L12 Pt3Ni (space group Pm-3m) / MEAM (force field) / lowest ω<sub>opt</sub>(Γ) (< 0 if imaginary): 125.8 cm⁻¹
GaAlNAs (space group P3m1) / r2SCAN+rVV10 (remark: doubtful: it includes the strain energy of another functional's geometry) / heat of formation: -0.5 eV/atom
CoPdZn<sub>2</sub>N (space group P4/mmm) / MACE-MPA-0 (machine-learned potential) / polycrystalline shear modulus in the Voigt-Reuss-Hill approximation: 35.60 GPa / Young's modulus E in the Hill approximation: 98.11 GPa / C<sub>11</sub>: 155.8 GPa / C<sub>12</sub>: 91.92 GPa / C<sub>13</sub>: 131.2 GPa / C<sub>33</sub>: 281.8 GPa
In5P2Sb3 (space group I-4m2) / HSE / heat of formation: -0.2 eV/atom
CsPSSe<sub>2</sub> (space group Immm), +1.6% uniaxial strain along [100], other dimensions held / HSE / lowest ω<sub>opt</sub>(Γ) (< 0 if imaginary): 28.97 cm⁻¹
Cu<sub>2</sub>ZnGeSe<sub>3</sub>Te (space group Cm) / GAM / calculated electronic band gap: 0.0 eV
ordered Cd<sub>0.2</sub>Hg<sub>0.4</sub>Zn<sub>0.4</sub>Se (space group R3m), +2.4% biaxial strain in the (0001) plane / PET-OMAD-S (machine-learned potential) / mean atomic volume: 27 Å³ per atom
WNbC2 (space group Pmm2) / r²SCAN / mean atomic volume: 11 Å³ per atom
SnGe3STe3 (space group Pm) / r²SCAN / polycrystalline shear modulus in the Voigt-Reuss-Hill approximation: 19.26 GPa / Young's modulus E in the Hill approximation: 47.56 GPa / Hill-averaged Poisson ratio: 0.234 / longitudinal sound speed in the polycrystalline material: 3.163 km/s / polycrystalline shear wave velocity: 1.863 km/s
Y<sub>3</sub>TiO (space group Pm-3m) / r²SCAN / density of electronic states g(E) within roughly 0.2 eV on either side of the Fermi level: 0.844 states/eV per atom / spin polarization ratio near the Fermi energy: -18.91 % / largest atomic spin magnetic moment: 1.890 μB
wurtzite carborundum / HSE / calculated electronic band gap: 3.2 eV [measured: band gap = 3.33 eV (2H)]
LuCuCd (space group P6<sub>3</sub>/mmc) / HSE (remark: without LO-TO splitting) / highest optical phonon frequency at Γ: 170 cm⁻¹